Computed values

At the transition-state theory on rev-vdW-DF2//r2SCAN+rVV10 (no better than guessing on published processes) level, the initial uptake of MoCl5 after the inhibitor pyridine (100 Pa; a layer with a one-molecule gap in each cell wherever it stays) on bare Mo(110) vs. AlN(0001), surface Al atoms ¾ NH2-capped and ¼ NH3-capped (p_precursor = 10 Pa) (remark: this method missed its lab check on sticking probabilities; first steps on ideal surfaces, not a film's selectivity; the limits are for a further step that takes 1 s or no time; this approach missed its lab check on selectivity; uptake on AlN may be too low; uptake on Mo(110) may be too high) shows a log10 uptake-rate ratio, Mo(110) over AlN, at 550 °C (lower bound) of 1.7 and an upper limit of log10(R_Mo(110)/R_AlN) for uptake at 550 °C of 4.7.